Compound, Symmetry, Functional, Phonon resistivity ρ_ph perpendicular to c at T = 300 K [μΩ cm], Phonon-limited resistivity along the c axis at 300 K [μΩ cm], Dimensionless electron–phonon coupling λ_el-ph, Electron mean free path (EMFP) at 300 K [nm]
Ag-In-Sn compound AgInSn, P42/mmc, r2SCAN meta-GGA, 13.63, 15.50, 0.691, 7.941
Ti-Ru-Al compound Ti3Ru4Al, R-3m, r2SCAN meta-GGA, 15.91, 14.57, 0.247, 12.61